orthorhombic SiGeC14 (Imm2, #44), +3% biaxial strain in the (001) plane / GFN1-xTB (tight binding) / ΔE vs. the undeformed cell: 28.26 meV/atom / ⟨σ_∥⟩ (tension positive): 20.45 GPa
GeSi3 (Imm2), +1.5% biaxial strain in the (010) plane / GFN1-xTB (tight binding) / ΔE vs. the undeformed cell: 5.327 meV/atom / ⟨σ_∥⟩ (tension positive): 2.450 GPa
θ-aluminium oxide, -1.5% biaxial strain in the (001) plane / PBEsol / ΔE vs. the undeformed cell: 4.979 meV/atom / ⟨σ_∥⟩ (tension positive): -5.562 GPa
rhombohedral Ge2Ga2Te5 (R3m, #160), +0.75% biaxial strain in the (0001) plane / rev-vdW-DF2 / ΔE vs. the undeformed cell: 0.675 meV/atom / ⟨σ_∥⟩ (tension positive): 0.627 GPa